DFT results

## CsCl-type LuCd in Pm-3m, (110) surface, 15.3 Å film
rev-vdW-DF2 results
remark: doubtful: it includes the strain energy of another functional's geometry
surface energy: 1.2 J/m2

## (1 1 0)-oriented cubic NbNiCuAl surface in F-43m, slab thickness = 8.5 Å
r2SCAN results
surface energy: 2.0 J/m2

## ZrTiSn in I4/mmm, (100) surface, 7.9 Å film
PET-OMat-S (machine-learned potential) results
surface energy: 1.7 J/m2

## (1 0 1)-oriented tetragonal CaPd$_2$Au$_4$ surface in I4/mmm, slab thickness = 4.2 Å
rev-vdW-DF2 results
remark: doubtful: it includes the strain energy of another functional's geometry
surface energy: 1.3 J/m2

## Ru2ZnAl3 in P4/mmm, (101) surface, 8.7 Å film
PBEsol results
surface energy: 2.5 J/m2

## (1 1 0)-oriented tetragonal WCo$_2$Al surface in P4/mmm, slab thickness = 9.6 Å
LDA results
remark: doubtful: it includes the strain energy of another functional's geometry
surface energy: 3.2 J/m2

## Mg5Pt3 in I4/mcm, (101) surface, 11.7 Å film
HISS results
remark: doubtful: it includes the strain energy of another functional's geometry
surface energy: 1.1 J/m2

## orthorhombic NiBi (nickel bismuthide) in Cmcm, (1 0 0)-oriented surface, slab thickness = 5.5 Å
PET-OMat-S (machine-learned potential) results
surface energy: 0.7 J/m2